Sb2S3 (antimony(III) sulfide) (space group R-3m), nanosheet, 2-layer | PET-OMAD-S+D3(BJ) (machine-learned potential) | cleavage energy: 0.58 J m⁻²
ordered Hf0.5Zr0.5Se2 (space group C2/m), nanosheet, 2-layer | PET-OMat-S+D3(BJ) (machine-learned potential) | cleavage energy: 0.46 J m⁻²
TiSn4S10 (space group C2/m), nanosheet, 2-layer | PET-MAD-S 1.6+D3(BJ) (machine-learned potential) | cleavage energy: 0.35 J m⁻²
GeSSe (space group P3m1), nanosheet, 2-layer | r2SCAN+D3(BJ) | cleavage energy: 0.34 J m⁻²
ordered MoS1.5Te0.5 (space group Cm), nanosheet, 2-layer | r2SCAN+D3(BJ) | cleavage energy: 0.52 J m⁻²
WMoS2Te2 (space group Cm), sheet, 3 layers | r2SCAN+D3(BJ) | cleavage energy: 0.42 J m⁻²
InSbTe3 (space group C2/m), nanosheet, 2-layer | PBE+D3(BJ) | cleavage energy: 0.44 J m⁻²
In2SSe2 (space group Cm), nanosheet, 2-layer | PET-OMAD-S+D3(BJ) (machine-learned potential) | cleavage energy: 0.56 J m⁻²